Formula, Symmetry, System, Functional, Remark, Surface energy γ [J/m2]
Sn3Se4, C2/m, "(001) surface, 12.4 Å film", DFT-r2SCAN, -, 0.33
Ca₅PdAg₄ intermetallic, P4/mmm, "(101) face, 3.5 Å film", r²SCAN+D3(BJ), doubtful: it includes the strain energy of another functional's geometry, 0.98
Hf₂MoIn intermetallic, P4/mmm, "(110) face, 4.8 Å film", PET-OMAD-S (machine-learned potential), -, 1.76
La₂HfZrPt₂ intermetallic, Ibam, "(001) face, 9.3 Å film", DFT-HSE06, doubtful: it includes the strain energy of another functional's geometry, 1.38
RuPdAs, F-43m, "(110) surface, 6.1 Å film", DFT-PBEsol, -, 1.62
Ag8Ge, I4/mmm, "(100) surface, 12.9 Å film", DFT-r2SCAN, -, 1.01
PtAu₈ intermetallic, I4/mmm, "(001) face, 6.1 Å film", DFT-r2SCAN, -, 1.18
InGaO2, R-3m, "(11-20) surface, 4.5 Å film", DFT-HSE06, doubtful: it includes the strain energy of another functional's geometry, 1.27
platinum silicide PtSi₂, Pnnm, "(001) face, 12.5 Å film", HSE12+SOC, doubtful: it includes the strain energy of another functional's geometry, 1.50
Ba₂GaAsP, Pmmn, "(100) face, 6.4 Å film", SevenNet-0 (machine-learned potential), -, 0.41
strontium yttrium selenide SrY₄Se₅, C2/m, "(110) face, 7.7 Å film", r²SCAN+SOC, doubtful: it includes the strain energy of another functional's geometry, 0.95
Ag2TeI4, I4/m, "(100) surface, 12.0 Å film", r²SCAN+rVV10, doubtful: it includes the strain energy of another functional's geometry, 0.29
ZrIr2Si, Cmcm, "(001) surface, 13.8 Å film", DFT-HSE06, doubtful: it includes the strain energy of another functional's geometry, 2.83
MoCu intermetallic, P4/mmm, "(110) face, 5.4 Å film", PET-OMAD-S (machine-learned potential), -, 2.72
magnesium cadmium telluride Mg₂CdTe₃, Cc, "(010) face, 20.5 Å film", DFT-HSE06, -, 0.29
BaCuAs, I41md, "(110) surface, 7.8 Å film", MACE-MPA-0 (machine-learned potential), -, 0.56
barium gallium selenide Ba₂GaSe, Cmcm, "(001) face, 6.8 Å film", vdW-DF-cx, doubtful: it includes the strain energy of another functional's geometry, 0.79
InAl₃PAs₃, P3m1, "(11-20) face, 10.1 Å film", DFT-PBEsol, -, 0.64
Pd₂AgCu₃ intermetallic, P4/mmm, "(101) face, 11.4 Å film", DFT-r2SCAN, -, 1.66
Y₃Fe₄Ga₄ intermetallic, I-43m, "(001) face, 10.9 Å film", DFT-HSE06, doubtful: it includes the strain energy of another functional's geometry, 1.40
TiCu₂ intermetallic, P6/mmm, "(10-10) face, 14.5 Å film", DFT-HSE06, doubtful: it includes the strain energy of another functional's geometry, 2.01
InSnBi intermetallic, P3m1, "(11-20) face, 8.5 Å film", DFT (LDA), doubtful: it includes the strain energy of another functional's geometry, 0.44
cadmium mercury zinc telluride CdHg₃ZnTe₅, R3m, "(11-20) face, 9.1 Å film", PET-OMat-S (machine-learned potential), -, 0.12
UAs, Pm-3m, "(110) surface, 7.3 Å film", DFT-HSE06, doubtful: it includes the strain energy of another functional's geometry, 0.74
tantalum vanadium oxide TaVO₅, P4/n, "(100) face, 3.4 Å film", DFT-r2SCAN, doubtful: it includes the strain energy of another functional's geometry, 1.66
La2Pt6Zn, P-3m1, "(0001) surface, 18.2 Å film", BEEF-vdW, doubtful: it includes the strain energy of another functional's geometry, 0.78
lanthanum nickel aluminum germanide La₂NiAl₄Ge₂, I4/mmm, "(101) face, 12.4 Å film", PET-OMat-S (machine-learned potential), -, 1.02
full-Heusler MgPd₂Sb, -, "(110) face, 6.8 Å film", DFT (LDA), doubtful: it includes the strain energy of another functional's geometry, 1.02
BaNiSn intermetallic, P2₁3, "(001) face, 13.7 Å film", PET-OMat-S (machine-learned potential), -, 0.61
Au₈ZnAl₂ intermetallic, P-1, "(100) face, 9.0 Å film", r²SCAN+SOC, doubtful: it includes the strain energy of another functional's geometry, 0.93
Au6Cu5, Immm, "(001) surface, 17.8 Å film", DFT-PBEsol, -, 1.39
titanium tungsten chromium nitride TiWCr₂N₂, P4mm, "(110) face, 8.3 Å film", r²SCAN+rVV10, -, 2.39